1. Ag3Ge5P6 (space group I-43m, no. 217): r2SCAN heat of formation -0.05 eV atom⁻¹
2. Ba4Cu3O6(O2) (space group R3m, no. 160): r2SCAN+U mean atomic volume 15.6 Å³/atom
3. PbZn11S12 (space group C2, no. 5): r2SCAN+rVV10 bulk modulus 72 GPa
4. CsNi6Ir3In8Sb2 (space group R-3m, no. 166): r2SCAN+rVV10 magnetic moment per atom 0.00 μB per atom
5. CsAgSiTe3 (space group C2/m), Ag vacancy: the study of a defect in DD-RSH-CAM (with r2SCAN+rVV10's lattice and size correction) DD-RSH-CAM acceptor ionisation energy of the defect, measured from the valence band edge 0.62 eV, min(ET − EV, EC − ET) for the deepest defect level in DD-RSH-CAM 0.62 eV
6. Pt5Ga3 (space group Cmmm, no. 65), neutral Va(Pt), Pt-rich growth conditions: r2SCAN E_f 0.44 eV
7. BaTaO3 (space group Pm-3m, no. 221), (221) facet: r2SCAN+rVV10 surface energy γ 1.59 J m⁻²
8. B2 ScCu: r2SCAN modulus of rigidity 45 GPa, Young's modulus E 116 GPa